PBEsol + Landauer transport run on Ru at the Σ9 (221)[1-10] symmetric tilt grain boundary in fcc Cu, substituting for Cu, 5.21 solute atoms per nm² (remark: the same calculation in r2SCAN missed its lab check on pure metals' clean boundaries; the solute hardly binds there; the solute's site lies off the boundary plane; may not be converged) finished: impurity-induced excess boundary resistance (resistance × area) = 0.364 fΩ m², area-normalized resistance = 0.610 fΩ m², average probability of electron reflection = 41.1 %, areal Landauer conductance = 0.6730 ×10¹⁵ S/m²
r2SCAN + Landauer transport run on O interstitial solute at the 70° (10 -6 -4 1)/(8 -6 -2 -9) asymmetric GB in hcp-Ru, site ranked 26 of 137 from the most stable by a learned potential, 0.99 solute atoms per nm² (remark: this method missed its lab check on pure metals' clean boundaries) finished: impurity-induced excess boundary resistance (resistance × area) = 0.108 fΩ m², area-normalized resistance = 0.868 fΩ m², mean electron reflection probability for incidence from the (10 -6 -4 1) grain = 55.1 %, mean electron reflection probability for incidence from the (8 -6 -2 -9) grain = 60.5 %, areal Landauer conductance = 0.6659 ×10¹⁵ S/m²
PBEsol + Landauer transport run on Mn at the Σ9 (114)[1-10] symmetric tilt grain boundary in bcc Mo, substituting for Mo, 1.19 solute atoms per nm² (remark: the same calculation in r2SCAN missed its lab check on pure metals' clean boundaries; what a magnetic solute adds depends strongly on the functional; the functionals differ on the solute's moment; may not be converged; its magnetic state is unsure) finished: impurity-induced excess boundary resistance (resistance × area) = -0.017 fΩ m², area-normalized resistance = 0.822 fΩ m², average probability of electron reflection = 51.1 %, areal Landauer conductance = 0.6212 ×10¹⁵ S/m²
r2SCAN + Landauer transport run on S substituting for Ru at the Σ5 (210)[001] symmetric tilt grain boundary in CsCl-type RuAl, 0.84 solute atoms per nm² (remark: this method missed its lab check on pure metals' clean boundaries; may not be converged) finished: impurity-induced excess boundary resistance (resistance × area) = 0.19 fΩ m², area-normalized resistance = 1.99 fΩ m², average probability of electron reflection = 72.7 %, areal Landauer conductance = 0.3648 ×10¹⁵ S/m²
PBEsol + Landauer transport run on sulfur impurity at the Σ5 (210)[001] symmetric tilt boundary in fcc rhodium, interstitial, 1.24 solute atoms per nm² (remark: the same calculation in r2SCAN missed its lab check on pure metals' clean boundaries; may not be converged) finished: impurity-induced excess boundary resistance (resistance × area) = 0.037 fΩ m², area-normalized resistance = 0.355 fΩ m², average probability of electron reflection = 45.3 %, areal Landauer conductance = 1.278 ×10¹⁵ S/m²
PBEsol + Landauer transport run on Co substituting for Al at the Σ3 (111)[1-10] symmetric tilt grain boundary in CsCl-type NiAl, 7.04 solute atoms per nm² (remark: the same calculation in r2SCAN missed its lab check on pure metals' clean boundaries; the functionals differ widely on the added resistance; what a magnetic solute adds depends strongly on the functional; may not be converged) finished: impurity-induced excess boundary resistance (resistance × area) = 0.797 fΩ m², area-normalized resistance = 1.48 fΩ m², average probability of electron reflection = 61.5 %, areal Landauer conductance = 0.4169 ×10¹⁵ S/m²